DFT results

Q: What does DFT (r2SCAN) give for cubic CrFe$_{4}$Ir (F-43m)?
A: The small-sphere absorption in water over the 400–700 nm range is 11 μm²/μm³ and the small-sphere absorption in water over the 700–1350 nm range is 3.3 μm²/μm³.

Q: What does DFT (r2SCAN) give for monoclinic Mg$_{2}$Pd$_{2}$Al$_{3}$ (C2/m)?
A: The electric field gradient V$_{zz}$ at Mg is -1.62 ×10²¹ V/m², the Mg-site field-gradient asymmetry parameter is 0.45, the magnitude of e²qQ/h at the Mg site is 7.82 MHz, the highest Mg NQR frequency is 2.26 MHz, the electric field gradient V$_{zz}$ at Pd is -6.62 ×10²¹ V/m² and the Pd-site field-gradient asymmetry parameter is 0.81.

Task: estimate the DFT (r2SCAN) result for tetragonal Hf$_{2}$Al$_{3}$ (P4/m).
Answer: bare intraband plasma frequency ħω_p 3.65 eV, minimum unscreened plasma energy over polarizations 3.35 eV, energy of the lowest-lying plasmon 16.87 eV, α$_{s}$ (opaque sample) 43 %, visible light transmission (VLT) through a 10 nm film 22 % and width of the hyperbolic frequency range 0.00 eV

Q: What does DFT (r2SCAN) give for tetragonal Sr$_{2}$PtCu$_{3}$Ge$_{4}$ (P-4m2)?
A: The minimum Cu–Ge interatomic distance is 2.49 Å, the minimum Pt–Ge interatomic distance is 2.51 Å and the minimum Sr–Cu interatomic distance is 3.28 Å.

Q: What does DFT (r2SCAN) give for tetragonal Sr$_{2}$NiZn$_{3}$Ge$_{4}$ (P-4m2)?
A: The C11 is 106 GPa, the C12 is 51.7 GPa, the C13 is 50.7 GPa, the C33 is 118 GPa, the C44 is 37.0 GPa and the C66 is 33.7 GPa.

Q: What does DFT (r2SCAN) give for tetragonal BaPdAuGaSn (P4/nmm)?
A: The interband ε$_{2}$ at 0.5 eV is 36, the interband ε$_{2}$ at 0.75 eV is 30, the interband ε$_{2}$ at 1 eV is 44, the interband ε$_{2}$ at 1.25 eV is 40, the interband ε$_{2}$ at 1.5 eV is 21 and the interband ε$_{2}$ at 2 eV is 14.

Task: estimate the r2SCAN+rVV10 result for tetragonal Y$_{6}$C$_{2}$Bi$_{3}$ (I4/mmm).
Answer: calculated energy gap 0.00 eV

Q: What does DFT (r2SCAN) give for CoPd2 (I4/mmm)?
A: The mean atomic volume is 13.8 Å3/atom.

Q: What does r2SCAN+rVV10 give for rhombohedral KSmIn$_{2}$Br$_{6}$ (R3)?
A: The minimum Sm–Br interatomic distance is 2.83 Å, the minimum K–Br interatomic distance is 3.15 Å and the minimum In–Br interatomic distance is 3.21 Å.

Task: estimate the DFT (r2SCAN) result for rhombohedral NaLi$_{2}$CuF$_{6}$ (R3).
Answer: minimum Cu–F interatomic distance 1.89 Å, minimum Li–F interatomic distance 1.91 Å and minimum Na–F interatomic distance 2.18 Å

Task: estimate the DFT (r2SCAN) result for triclinic Nb$_{2}$VMo$_{8}$ (P1).
Answer: shear modulus G 105 GPa, Young's modulus 275 GPa, Poisson's ratio 0.31, density 9.60 g/cc, modulus of hydrostatic compression 247 GPa and universal anisotropy index A^U 0.40

Task: estimate the DFT (r2SCAN) result for hexagonal Hf$_{3}$NiAu$_{2}$Al$_{3}$ (P-62m).
Answer: ε$_{1}$ at 633 nm 3.4 and optical dielectric constant (imaginary part, 633 nm) 21

Task: estimate the DFT (r2SCAN) result for orthorhombic PaU$_{2}$S$_{6}$ (Immm).
Answer: minimum Pa–S interatomic distance 2.78 Å and minimum U–S interatomic distance 2.83 Å

Task: estimate the DFT (r2SCAN) result for tetragonal Hf$_{2}$NiPdCu$_{2}$Al$_{2}$ (P-4m2).
Answer: ω$_{p}$ 3.87 eV, rms Fermi velocity ⟨v_F²⟩^(1/2) 4.84 ×10⁵ m/s, ρλ 16.5 ×10⁻¹⁶ Ω m², minimum plasma energy ħω_p 3.80 eV, largest principal value of ω$_{p}$ 3.91 eV and best-axis ρλ 16.2 ×10⁻¹⁶ Ω m²

Task: estimate the r2SCAN+rVV10 result for monoclinic Y$_{5}$TeSe$_{5}$ (C2/m).
Answer: calculated band gap in the presence of spin-orbit coupling 0.00 eV

Task: estimate the DFT (r2SCAN) result for hexagonal HfCo$_{4}$B (P6/mmm).
Answer: Hf 5d PDOS at E$_{F}$ (states/eV/Hf atom) 0.43, Co 3d PDOS at E$_{F}$ (states/eV/Co atom) 1.23 and B 2p PDOS at E$_{F}$ (states/eV/B atom) 0.15

Task: estimate the DFT (r2SCAN) result for tetragonal ordered Ba$_{0.5}$Sr$_{0.5}$CuSF (P4mm).
Answer: C11 127 GPa, C12 33.6 GPa, C13 52.6 GPa, C33 99.8 GPa, C44 39.3 GPa and C66 22.8 GPa

Q: What does hybrid DFT (HSE06) give for monoclinic CrAm$_{2}$TaO$_{6}$ (C2/m)?
A: The calculated smallest direct gap is 0.51 eV.

Q: What does DFT (r2SCAN) give for tetragonal La$_{2}$Rh$_{3}$CuP$_{4}$ (P-4m2)?
A: The formation enthalpy is -1.13 eV atom⁻¹.

Task: estimate the DFT (r2SCAN) result for cubic PdAu$_{7}$ (Fm-3m).
Answer: calculated energy gap 0.00 eV

Task: estimate the DFT (r2SCAN) result for cubic HfNbMn$_{4}$ (F-43m).
Answer: magnetization M 0.00 Bohr magnetons per atom

Q: What does DFT (r2SCAN) give for trigonal Ba$_{5}$Sr$_{2}$Au$_{2}$ (P-3m1)?
A: The Fermi-level DOS including spin-orbit effects is 1.00 per eV per atom.

Task: estimate the r2SCAN shifted to the HSE06 gap result for monoclinic Ag$_{2}$ZnPdF$_{6}$ (P2$_{1}$/c).
Answer: refractive index n (λ → ∞) 1.81, clamped-ion dielectric permittivity ε(∞) 3.27, index of refraction at 589 nm 1.87, optical birefringence (λ → ∞) 0.066, Δn at 589 nm 0.091 and Abbe number 16

Task: estimate the hybrid DFT (HSE06) result for tetragonal Tl$_{2}$GeBrCl$_{3}$ (I4mm).
Answer: calculated energy gap 1.94 eV

Q: What does DFT (r2SCAN) give for tetragonal TlSr$_{4}$Al$_{2}$O$_{9}$ (I4/mmm)?
A: The current spin polarisation P is -39 %.

Q: What does DFT (r2SCAN) give for tetragonal MgPd$_{6}$Te (P4/mmm)?
A: The interband ε$_{2}$ at 3 eV is 12 and the interband ε$_{2}$ at 5 eV is 6.1.

Q: What does r2SCAN+rVV10 give for trigonal Y$_{3}$AsTe$_{2}$ (P-3m1)?
A: The formation enthalpy is -1.69 eV atom⁻¹.

Q: What does DFT (r2SCAN) give for monoclinic Y$_{2}$AlSn (P2$_{1}$/m)?
A: The maximum ρλ over the transport axes is 62.6 ×10⁻¹⁶ Ω m².

Q: What does DFT (r2SCAN) give for hexagonal CaNi$_{3}$PtB (P6/mmm)?
A: The Bader partial charge averaged over Ca sites is 1.37 e, the Bader partial charge averaged over Ni sites is -0.10 e, the Bader partial charge averaged over Pt sites is -0.80 e and the Bader partial charge averaged over B sites is -0.28 e.

Task: estimate the DFT (r2SCAN) result for Sc2Ni9Zn (P4/mmm).
Answer: saturation magnetic polarisation J$_{s}$ 0.22 T and spin polarization of the density of states at the Fermi level -66 %

Q: What does DFT (r2SCAN) give for the 99Ru Mössbauer spectrum of Hf2Ru3Ga2 (C2/m)?
A: The average Mössbauer isomer shift (IS) referenced to ruthenium metal is -0.32 mm/s.

Q: What does hybrid DFT (HSE06) give for triclinic C$_{10}$H$_{8}$BCl$_{2}$N$_{2}$ (P-1)?
A: The calculated smallest direct gap is 0.39 eV, the calculated band gap in the presence of spin-orbit coupling is 0.32 eV and the calculated min. direct gap (incl. SOC) is 0.39 eV.